Relaxed structures from a DFT study of an O vacancy near the interface of SiO2 on Ge(001)

They can include metastable forms and reference structures, such as a clean host or a free molecule. Learned potentials proposed many of the starting structures, and made any amorphous part.

A periodic cell (Ge96H4O70Si30), relaxed in r2SCAN:
200
Lattice="11.3532 0 0 0 11.3532 0 -0.0758 -0.4005 28.642" pbc="T T T"
O 11.273 5.67 0.361
O 5.624 11.103 0.396
Ge 3.763 3.761 0.651
Ge 9.838 10.08 0.673
Ge 10.246 4.341 0.92
Ge 6.923 6.885 0.862
Ge 6.619 1.091 0.978
Ge 2.098 1.908 1.03
Ge 1.13 6.724 1.136
Ge 4.448 9.984 1.088
Ge 8.407 5.434 2.186
Ge 11.187 8.533 2.159
Ge 8.418 11.291 2.227
Ge 0.096 2.697 2.261
Ge 5.376 2.75 2.275
Ge 2.772 5.363 2.307
Ge 2.821 11.306 2.349
Ge 5.624 8.324 2.37
Ge 9.899 1.321 3.628
Ge 6.982 4.052 3.636
Ge 9.81 7.006 3.586
Ge 1.325 9.829 3.64
Ge 4.149 6.876 3.687
Ge 7.093 9.79 3.708
Ge 4.233 1.255 3.842
Ge 1.351 4.108 3.824
Ge 8.451 2.701 5.07
Ge 5.617 5.506 5.097
Ge 11.238 5.595 5.08
Ge 2.739 8.369 5.059
Ge 8.47 8.361 5.124
Ge 11.28 11.233 5.086
Ge 2.778 2.678 5.205
Ge 5.662 11.175 5.168
Ge 7.071 1.277 6.546
Ge 9.837 4.158 6.502
Ge 7.017 6.948 6.517
Ge 1.328 6.977 6.526
Ge 4.168 9.764 6.517
Ge 9.886 9.797 6.53
Ge 1.328 1.27 6.56
Ge 4.211 4.117 6.566
Ge 11.269 2.735 7.922
Ge 2.765 5.549 7.942
Ge 5.593 8.356 7.929
Ge 2.758 11.198 7.948
Ge 5.632 2.693 7.968
Ge 8.432 5.55 7.953
Ge 11.29 8.394 7.974
Ge 8.47 11.209 7.958
Ge 9.876 1.31 9.347
Ge 7.008 9.786 9.345
Ge 4.188 1.263 9.366
Ge 1.349 4.123 9.369
Ge 7.038 4.128 9.388
Ge 4.189 6.959 9.368
Ge 9.855 6.964 9.387
Ge 1.348 9.814 9.401
Ge 11.28 -0.077 10.788
Ge 2.769 2.684 10.788
Ge 8.462 2.694 10.781
Ge 5.602 5.541 10.793
Ge 11.292 5.542 10.796
Ge 2.791 8.393 10.78
Ge 8.418 8.398 10.791
Ge 5.601 11.194 10.785
Ge 7.038 1.259 12.18
Ge 4.202 4.095 12.2
Ge 9.889 4.085 12.209
Ge 1.376 6.99 12.181
Ge 6.997 6.981 12.226
Ge 4.181 9.8 12.241
Ge 9.815 9.884 12.175
Ge 1.35 1.295 12.258
Ge 11.293 8.5 13.496
Ge 5.644 2.654 13.599
Ge 2.792 5.534 13.583
Ge 8.445 5.519 13.558
Ge 2.744 -0.158 13.679
Ge 8.4 -0.108 13.693
Ge 11.289 2.697 13.71
Ge 5.567 8.383 13.693
Ge 9.92 6.999 14.81
Ge 4.18 1.284 15.045
Ge 7.07 4.079 14.995
Ge 1.332 4.227 15.073
Ge 4.127 6.958 15.097
Ge 1.329 9.77 15.116
Ge 6.964 9.803 15.136
Ge 9.84 1.284 15.159
Ge 0.373 6.198 16.216
Ge 3.04 3.019 16.31
Ge 5.475 5.315 16.333
Ge 8.69 8.48 16.255
Ge 8.788 3.083 16.424
Ge 2.231 7.866 16.353
Ge 5.535 -0.094 16.54
Ge 10.998 10.928 16.519
H 9.867 4.154 16.58
O 4.221 4.203 16.915
O 9.93 9.568 16.863
O 6.649 0.995 17.388
O 6.44 5.705 17.788
O 10.878 6.09 17.792
O 8.249 7.669 17.753
H 2.529 8.193 17.814
O 2.447 2.347 17.855
O 4.595 10.472 17.854
O 8.375 2.747 18.128
O 11.264 0.024 18.229
O 5.68 8.119 18.153
Si 6.919 7.106 18.448
Si 7.06 1.953 18.627
O 1.293 4.538 18.751
O 5.882 2.974 19.018
Si 5.165 9.422 18.954
Si 2.228 3.289 19.144
Si 0.182 5.621 19.188
O 8.964 10.56 19.417
Si 10.568 10.753 19.556
O 3.579 3.93 19.726
O 6.411 10.03 19.76
O 0.878 6.896 19.915
O 11.127 9.276 19.897
O 7.326 1.126 19.985
O 4.057 8.951 20.017
O 10.434 4.943 20.145
O 7.269 7.042 20.051
Si 5.096 3.743 20.174
Si 7.639 10.923 20.25
O 1.593 2.441 20.368
O 5.62 5.221 20.473
O 10.865 0.388 20.807
Si 0.538 8.21 20.799
Si 6.899 5.902 21.144
O 9.572 2.657 21.224
Si 9.598 4.271 21.341
O 8.094 4.832 21.293
Si 3.43 8.483 21.422
O 1.876 8.919 21.384
O 5.165 2.999 21.619
O 3.428 6.856 21.565
O 7.816 10.687 21.838
Si 10.457 1.479 21.916
Si 1.63 2.941 21.912
O 1.704 4.591 21.856
O 11.07 7.685 22.105
Si 2.692 5.74 22.498
O 0.378 2.203 22.602
O 6.492 6.426 22.638
O 4.223 9.232 22.634
O 2.908 2.463 22.77
O 10.309 4.62 22.762
Si 4.272 3.313 22.934
O 9.657 0.718 23.107
Si 8.16 0.131 23.198
O 3.892 4.876 23.174
O 7.175 1.394 23.44
O 1.767 6.597 23.515
Si 0.365 7.424 23.575
O 4.909 0.228 23.873
Si 4.361 10.065 24.023
O 5.093 2.821 24.223
Si 9.908 5.178 24.216
O 8.318 5.386 24.166
Si 7.074 6.385 24.15
O 0.618 8.869 24.233
Si 5.872 1.413 24.402
O 7.901 10.476 24.443
O 10.68 6.571 24.469
O 7.57 7.869 24.515
O 2.893 10.217 24.654
O 5.483 9.364 24.977
Si 7.095 9.267 25.159
Si 1.608 9.511 25.322
O 6.118 5.822 25.376
O 10.188 4.172 25.459
O 8.191 2.538 26.011
O 2.198 8.32 26.242
O 0.749 10.561 26.208
Si 6.768 1.973 26.528
Si 9.149 3.716 26.613
H 9.643 7.9 26.648
O 7.522 9.283 26.723
Si 6.515 5.144 26.796
O 5.894 3.525 26.872
O 8.105 4.942 26.942
H 5.104 3.452 27.518
Si 8.665 8.492 27.589
Si 2.399 8.315 27.842
Si 0.787 10.844 27.812
O 1.669 0.817 28.043
O 6.901 1.297 27.952
O 9.812 3.203 27.972
O 5.883 5.811 28.109
O 3.905 8.721 28.243
O 1.976 6.865 28.363
O 8.031 7.368 28.54
O 1.431 9.482 28.471
O 10.72 -0.337 28.56

A periodic cell (Ge96H4O70Si30), relaxed in r2SCAN:
200
Lattice="11.3532 0 0 0 11.3532 0 -0.0758 -0.4005 28.642" pbc="T T T"
O 11.291 5.66 0.365
O 5.577 11.124 0.364
Ge 9.835 10.075 0.633
Ge 6.902 6.831 0.818
Ge 6.658 1.072 0.871
Ge 10.236 4.34 0.895
Ge 3.618 3.674 1.022
Ge 1.985 1.819 1.094
Ge 1.098 6.751 1.14
Ge 4.45 9.969 1.059
Ge 8.408 5.438 2.167
Ge 11.158 8.547 2.159
Ge 8.397 11.264 2.195
Ge 0.034 2.706 2.291
Ge 5.472 2.695 2.268
Ge 5.618 8.289 2.331
Ge 2.681 5.436 2.42
Ge 2.826 11.26 2.366
Ge 9.858 1.292 3.626
Ge 6.997 4.07 3.638
Ge 9.799 6.998 3.582
Ge 4.156 6.901 3.719
Ge 1.308 9.812 3.651
Ge 7.073 9.767 3.681
Ge 4.235 1.251 3.827
Ge 1.3 4.086 3.874
Ge 8.434 2.687 5.075
Ge 5.613 5.5 5.105
Ge 11.205 5.594 5.108
Ge 2.723 8.369 5.081
Ge 8.456 8.355 5.113
Ge 11.262 11.223 5.087
Ge 2.776 2.666 5.209
Ge 5.656 11.163 5.155
Ge 7.057 1.263 6.547
Ge 9.814 4.144 6.515
Ge 7.014 6.944 6.52
Ge 1.316 6.967 6.539
Ge 4.16 9.767 6.521
Ge 9.872 9.784 6.528
Ge 1.318 1.257 6.558
Ge 4.204 4.109 6.57
Ge 11.262 2.726 7.922
Ge 2.758 5.539 7.947
Ge 5.585 8.352 7.928
Ge 5.622 2.681 7.97
Ge 8.418 5.541 7.963
Ge 11.277 8.385 7.979
Ge 2.747 11.191 7.953
Ge 8.46 11.198 7.957
Ge 9.869 1.298 9.345
Ge 7.001 9.777 9.347
Ge 4.178 1.255 9.37
Ge 1.342 4.113 9.371
Ge 7.026 4.116 9.393
Ge 4.182 6.952 9.369
Ge 9.846 6.953 9.392
Ge 1.339 9.803 9.404
Ge 11.272 -0.087 10.789
Ge 2.762 2.675 10.791
Ge 8.456 2.683 10.78
Ge 5.594 5.532 10.796
Ge 11.287 5.532 10.799
Ge 2.783 8.383 10.781
Ge 8.41 8.388 10.794
Ge 5.594 11.184 10.785
Ge 7.034 1.248 12.18
Ge 4.196 4.086 12.202
Ge 9.884 4.072 12.208
Ge 1.371 6.979 12.183
Ge 6.992 6.969 12.228
Ge 4.178 9.789 12.24
Ge 9.81 9.873 12.176
Ge 1.344 1.284 12.258
Ge 11.287 8.487 13.497
Ge 5.64 2.643 13.599
Ge 2.789 5.526 13.585
Ge 8.442 5.506 13.557
Ge 2.74 -0.169 13.676
Ge 8.397 -0.119 13.693
Ge 11.285 2.687 13.71
Ge 5.563 8.374 13.694
Ge 9.914 6.987 14.812
Ge 4.177 1.27 15.042
Ge 7.07 4.065 14.994
Ge 1.329 4.216 15.07
Ge 4.127 6.948 15.101
Ge 1.328 9.757 15.11
Ge 6.963 9.792 15.137
Ge 9.838 1.271 15.157
Ge 0.368 6.186 16.216
Ge 3.038 3.007 16.304
Ge 5.481 5.307 16.332
Ge 8.685 8.466 16.261
Ge 8.789 3.069 16.423
Ge 2.228 7.854 16.354
Ge 5.535 -0.105 16.537
Ge 11.002 10.915 16.511
H 9.868 4.141 16.573
O 9.94 9.548 16.846
O 4.22 4.196 16.894
O 6.648 0.993 17.37
O 2.446 2.336 17.845
O 6.454 5.689 17.781
O 10.868 6.074 17.783
O 8.247 7.666 17.763
H 2.526 8.188 17.813
O 4.598 10.453 17.842
O 8.38 2.727 18.123
O 5.673 8.092 18.149
O 11.286 0.007 18.214
Si 6.919 7.09 18.458
Si 7.056 1.943 18.619
O 1.285 4.524 18.731
Si 5.172 9.405 18.946
O 5.883 2.974 18.992
Si 2.23 3.284 19.134
Si 0.178 5.606 19.181
O 8.975 10.579 19.382
Si 10.579 10.748 19.544
O 3.583 3.942 19.687
O 6.434 10.008 19.727
O 0.877 6.888 19.893
O 11.12 9.264 19.885
O 7.308 1.111 19.974
O 4.066 8.948 20.014
O 10.436 4.926 20.137
O 7.268 7.025 20.058
Si 5.093 3.736 20.154
Si 7.65 10.912 20.231
O 1.609 2.433 20.36
O 5.627 5.208 20.467
O 10.883 0.383 20.788
Si 0.541 8.2 20.784
O 9.577 2.64 21.219
Si 6.902 5.881 21.156
Si 9.605 4.254 21.341
O 8.101 4.813 21.283
Si 3.434 8.477 21.417
O 1.88 8.912 21.361
O 5.147 2.971 21.582
O 3.432 6.849 21.553
O 1.712 4.581 21.839
O 7.844 10.659 21.81
Si 10.465 1.463 21.909
Si 1.638 2.931 21.906
O 11.079 7.672 22.09
Si 2.704 5.726 22.486
O 0.384 2.192 22.59
O 4.219 9.229 22.626
O 6.498 6.385 22.652
O 2.909 2.45 22.767
O 10.33 4.609 22.751
Si 4.284 3.288 22.919
O 9.673 0.684 23.09
O 3.903 4.856 23.148
Si 8.173 0.099 23.181
O 7.185 1.352 23.41
O 1.776 6.585 23.501
Si 0.372 7.411 23.56
O 4.925 0.211 23.886
Si 4.382 10.051 24.022
O 5.12 2.798 24.186
Si 9.928 5.16 24.212
O 8.338 5.341 24.156
Si 7.08 6.328 24.172
O 0.626 8.861 24.215
Si 5.906 1.399 24.416
O 7.926 10.423 24.411
O 10.685 6.566 24.455
O 7.59 7.818 24.513
O 2.918 10.18 24.675
O 5.503 9.323 24.955
Si 7.114 9.223 25.132
Si 1.614 9.489 25.312
O 6.142 5.766 25.391
O 10.241 4.168 25.456
O 8.303 2.463 26.001
O 2.159 8.282 26.244
O 0.768 10.554 26.201
Si 6.805 2.032 26.511
Si 9.186 3.688 26.594
H 9.623 7.794 26.664
O 7.535 9.243 26.703
O 6.003 3.444 26.82
Si 6.525 4.983 26.784
O 8.155 4.918 26.949
Si 8.658 8.447 27.574
Si 2.395 8.301 27.835
Si 0.794 10.832 27.8
O 7.005 1.207 27.882
O 9.877 3.186 27.961
O 1.673 0.81 28.065
O 5.913 5.745 28.087
H 3.854 3.636 28.22
O 3.902 8.726 28.209
O 2.007 6.858 28.404
O 1.43 9.471 28.47
O 10.736 -0.335 28.563
O 8.022 7.427 28.634

A periodic cell (Ge96H4O70Si30, charge +2), relaxed in r2SCAN:
200
Lattice="11.3532 0 0 0 11.3532 0 -0.0758 -0.4005 28.642" pbc="T T T"
O 11.308 5.681 0.265
O 5.606 11.269 0.314
Ge 9.766 10.051 0.617
Ge 6.93 6.924 0.742
Ge 10.295 4.37 0.897
Ge 3.608 3.673 1.025
Ge 1.125 6.821 0.974
Ge 6.627 1.159 1.053
Ge 1.948 1.856 1.108
Ge 4.505 10.078 1.05
Ge 8.421 5.495 2.107
Ge 11.173 8.559 2.103
Ge 8.44 11.32 2.22
Ge 0.054 2.764 2.344
Ge 2.699 5.521 2.319
Ge 5.69 8.401 2.307
Ge 2.826 11.302 2.348
Ge 5.409 2.751 2.387
Ge 7.003 4.141 3.632
Ge 4.187 6.959 3.649
Ge 9.811 7.03 3.556
Ge 1.307 9.84 3.613
Ge 9.873 1.35 3.656
Ge 7.112 9.832 3.713
Ge 4.179 1.272 3.882
Ge 1.34 4.19 3.851
Ge 2.731 8.395 5.039
Ge 8.424 2.735 5.077
Ge 5.609 5.558 5.087
Ge 11.207 5.635 5.101
Ge 8.472 8.379 5.113
Ge 11.271 11.244 5.079
Ge 2.748 2.724 5.226
Ge 5.643 11.193 5.173
Ge 7.05 1.296 6.547
Ge 9.817 4.171 6.511
Ge 1.325 6.998 6.523
Ge 7.01 6.974 6.517
Ge 4.148 9.777 6.515
Ge 9.884 9.804 6.529
Ge 1.302 1.286 6.56
Ge 4.211 4.145 6.562
Ge 11.236 2.731 7.929
Ge 2.748 5.553 7.939
Ge 5.567 8.362 7.928
Ge 2.732 11.203 7.943
Ge 8.451 11.209 7.948
Ge 5.609 2.698 7.97
Ge 8.405 5.552 7.955
Ge 11.28 8.397 7.977
Ge 6.988 9.783 9.339
Ge 4.163 1.257 9.361
Ge 9.852 1.294 9.355
Ge 1.331 4.112 9.36
Ge 7.021 4.116 9.392
Ge 4.167 6.954 9.372
Ge 9.838 6.954 9.382
Ge 1.332 9.809 9.407
Ge 11.251 -0.103 10.797
Ge 2.736 2.662 10.784
Ge 8.429 2.664 10.79
Ge 5.576 5.519 10.787
Ge 11.262 5.512 10.786
Ge 2.758 8.371 10.79
Ge 8.39 8.379 10.781
Ge 5.569 11.175 10.777
Ge 7 1.222 12.186
Ge 9.871 4.044 12.208
Ge 4.176 4.066 12.188
Ge 6.979 6.944 12.215
Ge 1.331 6.95 12.179
Ge 4.166 9.767 12.241
Ge 9.782 9.846 12.178
Ge 1.327 1.263 12.263
Ge 8.423 5.475 13.547
Ge 11.233 8.435 13.503
Ge 5.606 2.623 13.598
Ge 2.752 5.483 13.567
Ge 8.347 -0.169 13.696
Ge 11.249 2.639 13.722
Ge 5.54 8.324 13.684
Ge 2.725 11.156 13.677
Ge 9.871 6.93 14.849
Ge 7.05 4.04 14.985
Ge 4.16 1.241 15.055
Ge 1.309 4.163 15.068
Ge 4.084 6.903 15.076
Ge 1.301 9.705 15.076
Ge 9.781 1.211 15.162
Ge 6.939 9.706 15.15
Ge 0.357 6.127 16.21
Ge 3.018 2.966 16.326
Ge 5.426 5.255 16.307
Ge 2.199 7.817 16.337
Ge 8.633 8.369 16.342
Ge 8.743 3.024 16.431
Ge 5.521 -0.166 16.519
Ge 10.949 10.813 16.457
H 9.831 4.08 16.617
O 4.228 4.116 16.93
O 9.945 9.415 16.879
O 6.75 0.79 17.393
O 6.272 5.615 17.848
O 10.91 5.932 17.812
H 2.502 8.16 17.793
O 2.516 2.402 17.948
O 8.14 7.559 17.858
O 4.55 10.492 17.872
O 5.574 8.107 17.998
O 11.29 -0.047 18.141
O 8.274 2.73 18.144
Si 6.728 7.045 18.437
Si 7.099 1.752 18.632
O 1.595 4.743 18.84
Si 5.136 9.382 18.89
O 5.773 2.555 19.125
Si 2.376 3.386 19.203
Si 0.316 5.664 19.201
O 9.023 10.358 19.324
Si 10.57 10.829 19.5
O 6.44 9.916 19.669
O 0.819 7.069 19.832
O 3.738 3.914 19.942
O 7.476 0.954 19.997
O 4.101 8.882 20.015
O 6.744 7.003 20.079
O 10.746 4.851 20.246
O 11.27 9.549 20.177
Si 7.717 10.715 20.178
Si 5.201 3.437 20.295
O 1.658 2.532 20.383
O 10.602 0.745 20.513
O 6.106 4.596 20.848
Si 0.592 8.289 20.861
Si 6.929 5.913 21.245
O 9.299 2.942 21.339
O 8.47 5.503 21.31
Si 9.714 4.512 21.423
Si 3.524 8.314 21.393
O 3.522 6.677 21.473
O 2.001 8.813 21.466
Si 10.245 1.681 21.76
O 4.985 2.565 21.799
O 7.908 10.438 21.771
Si 1.502 3.026 21.902
O 1.704 4.651 21.913
O 11.157 7.675 22.153
O 0.176 2.36 22.463
Si 2.739 5.737 22.534
O 6.434 6.363 22.732
O 4.316 8.864 22.702
O 4.804 0.05 22.771
O 9.625 0.758 22.936
Si 5.587 1.418 22.945
O 2.637 2.489 22.939
O 10.374 4.767 22.888
Si 8.204 0.043 23.037
O 7.147 1.3 23.006
Si 4.018 3.227 23.178
O 3.904 4.808 23.276
O 1.911 6.674 23.547
Si 0.5 7.507 23.613
Si 4.36 10.128 23.703
O 4.98 2.368 24.144
Si 7.036 6.528 24.226
O 0.738 8.982 24.19
Si 9.97 5.38 24.31
O 8.402 5.702 24.337
O 2.933 10.454 24.367
O 8.016 10.589 24.405
O 7.289 8.08 24.485
O 10.856 6.689 24.59
O 5.489 9.951 24.855
Si 7.031 9.53 25.131
Si 1.748 9.717 25.201
O 10.184 4.312 25.523
O 6.146 5.911 25.465
O 8.313 2.367 25.985
O 2.432 8.582 26.132
O 0.881 10.746 26.098
H 9.571 8.158 26.49
O 5.739 3.501 26.55
Si 9.284 3.571 26.598
O 7.421 9.484 26.7
Si 6.303 5.045 26.81
Si 7.052 2.657 26.976
O 7.862 4.384 27.171
Si 8.539 8.559 27.475
Si 2.454 8.438 27.744
Si 0.75 10.911 27.715
O 9.979 3.127 27.95
O 1.504 0.937 28.077
O 7.863 7.217 28.072
O 6.98 1.662 28.165
H 3.883 3.544 28.213
O 5.773 5.651 28.189
O 1.91 6.984 28.162
O 3.949 8.734 28.265
O 10.612 10.91 28.335
O 1.48 9.596 28.37

A periodic cell (Ge96H4O70Si30, charge +1, net moment 1 μB), relaxed in r2SCAN:
200
Lattice="11.3532 0 0 0 11.3532 0 -0.0758 -0.4005 28.642" pbc="T T T"
O 11.287 5.664 0.361
O 5.618 11.11 0.389
Ge 3.772 3.768 0.637
Ge 9.85 10.084 0.642
Ge 6.921 6.881 0.848
Ge 10.252 4.337 0.905
Ge 6.625 1.093 0.955
Ge 2.106 1.909 1.016
Ge 1.138 6.724 1.127
Ge 4.449 9.982 1.071
Ge 8.413 5.438 2.18
Ge 11.185 8.536 2.15
Ge 8.425 11.282 2.211
Ge 0.099 2.689 2.255
Ge 5.384 2.756 2.268
Ge 2.784 5.359 2.305
Ge 2.82 11.304 2.344
Ge 5.624 8.318 2.364
Ge 9.896 1.318 3.612
Ge 6.989 4.055 3.623
Ge 9.812 7.009 3.572
Ge 1.325 9.827 3.627
Ge 4.15 6.879 3.68
Ge 7.094 9.789 3.689
Ge 4.237 1.256 3.824
Ge 1.35 4.109 3.809
Ge 8.454 2.7 5.068
Ge 5.621 5.506 5.096
Ge 11.237 5.597 5.079
Ge 2.739 8.371 5.06
Ge 8.472 8.363 5.122
Ge 11.283 11.234 5.083
Ge 2.782 2.682 5.201
Ge 5.664 11.174 5.164
Ge 1.333 1.272 6.549
Ge 7.073 1.277 6.536
Ge 9.84 4.156 6.494
Ge 7.022 6.947 6.508
Ge 1.329 6.977 6.518
Ge 4.173 9.765 6.508
Ge 9.889 9.799 6.52
Ge 4.214 4.118 6.559
Ge 11.273 2.735 7.924
Ge 2.768 5.551 7.944
Ge 5.598 8.357 7.931
Ge 2.764 11.198 7.949
Ge 5.636 2.692 7.97
Ge 8.437 5.549 7.955
Ge 11.293 8.394 7.976
Ge 8.473 11.21 7.959
Ge 9.88 1.31 9.342
Ge 7.013 9.787 9.342
Ge 4.191 1.264 9.362
Ge 1.354 4.123 9.364
Ge 7.041 4.129 9.384
Ge 4.193 6.959 9.364
Ge 9.857 6.966 9.383
Ge 1.351 9.816 9.395
Ge 11.283 -0.076 10.793
Ge 2.773 2.685 10.794
Ge 8.468 2.696 10.786
Ge 5.607 5.542 10.798
Ge 11.298 5.544 10.799
Ge 2.795 8.394 10.782
Ge 8.422 8.399 10.798
Ge 5.605 11.195 10.791
Ge 7.045 1.261 12.178
Ge 4.208 4.095 12.201
Ge 9.897 4.087 12.207
Ge 1.381 6.991 12.179
Ge 7 6.982 12.227
Ge 4.185 9.799 12.24
Ge 9.819 9.886 12.175
Ge 1.354 1.296 12.258
Ge 11.299 8.501 13.503
Ge 5.649 2.653 13.608
Ge 2.798 5.537 13.588
Ge 8.45 5.518 13.563
Ge 2.749 -0.157 13.684
Ge 8.407 -0.105 13.702
Ge 11.294 2.699 13.717
Ge 5.572 8.386 13.7
Ge 9.925 6.999 14.81
Ge 4.184 1.282 15.046
Ge 7.08 4.076 14.997
Ge 1.336 4.231 15.072
Ge 4.133 6.96 15.101
Ge 1.337 9.771 15.119
Ge 6.969 9.809 15.136
Ge 9.845 1.289 15.163
Ge 0.376 6.2 16.222
Ge 3.044 3.019 16.315
Ge 5.485 5.315 16.336
Ge 8.695 8.483 16.257
Ge 8.796 3.086 16.437
Ge 2.238 7.869 16.362
Ge 5.541 -0.09 16.548
Ge 11.008 10.934 16.525
H 9.875 4.158 16.589
O 9.939 9.572 16.849
O 4.231 4.202 16.907
O 6.652 1.009 17.379
O 6.459 5.703 17.779
O 10.874 6.085 17.787
O 8.257 7.675 17.752
H 2.539 8.197 17.821
O 4.604 10.467 17.85
O 2.448 2.348 17.853
O 8.383 2.743 18.135
O 5.684 8.111 18.145
O 11.28 0.027 18.228
Si 6.928 7.106 18.448
Si 7.059 1.957 18.63
O 1.29 4.536 18.741
O 5.887 2.986 19.01
Si 5.175 9.415 18.952
Si 2.228 3.292 19.144
Si 0.181 5.618 19.187
O 8.974 10.585 19.404
Si 10.578 10.759 19.558
O 3.582 3.937 19.712
O 6.431 10.017 19.744
O 0.878 6.898 19.901
O 11.123 9.275 19.888
O 7.309 1.123 19.985
O 7.282 7.04 20.046
O 4.065 8.951 20.012
O 10.432 4.941 20.14
Si 5.096 3.752 20.167
Si 7.646 10.923 20.244
O 1.598 2.444 20.369
O 5.621 5.231 20.461
O 10.882 0.389 20.807
Si 0.54 8.211 20.789
Si 6.904 5.9 21.138
O 9.578 2.652 21.219
Si 9.598 4.266 21.336
O 8.092 4.823 21.286
Si 3.432 8.483 21.415
O 1.879 8.922 21.369
O 5.166 3.009 21.611
O 3.429 6.857 21.557
O 7.828 10.683 21.83
Si 10.467 1.479 21.916
Si 1.635 2.945 21.914
O 1.709 4.594 21.852
O 11.074 7.684 22.095
Si 2.696 5.744 22.495
O 0.383 2.208 22.604
O 6.497 6.427 22.63
O 4.222 9.232 22.626
O 2.913 2.468 22.77
O 10.311 4.62 22.755
Si 4.276 3.32 22.929
O 9.666 0.714 23.104
Si 8.169 0.129 23.189
O 3.897 4.882 23.172
O 7.183 1.393 23.425
O 1.772 6.603 23.511
Si 0.368 7.427 23.565
O 4.913 0.229 23.86
Si 4.364 10.066 24.012
Si 7.081 6.387 24.14
O 5.104 2.824 24.214
Si 9.914 5.182 24.207
O 8.322 5.384 24.165
O 0.618 8.875 24.221
Si 5.878 1.414 24.382
O 7.905 10.48 24.439
O 10.682 6.576 24.461
O 7.577 7.87 24.505
O 2.898 10.22 24.651
O 5.486 9.365 24.968
Si 7.097 9.268 25.145
Si 1.61 9.514 25.308
O 6.125 5.827 25.368
O 10.198 4.179 25.454
O 8.202 2.541 26.002
O 2.195 8.32 26.232
O 0.751 10.562 26.201
Si 6.778 1.969 26.507
Si 9.157 3.72 26.601
H 9.63 7.863 26.637
O 7.523 9.277 26.714
Si 6.524 5.144 26.781
O 5.907 3.525 26.856
O 8.114 4.945 26.944
H 5.113 3.451 27.486
Si 8.664 8.483 27.57
Si 2.402 8.316 27.828
Si 0.799 10.846 27.8
O 6.907 1.298 27.937
O 1.684 0.819 28.033
O 9.818 3.203 27.964
O 5.89 5.811 28.097
O 3.911 8.717 28.231
O 1.982 6.867 28.359
O 1.442 9.486 28.466
O 10.738 -0.326 28.562
O 8.034 7.397 28.57
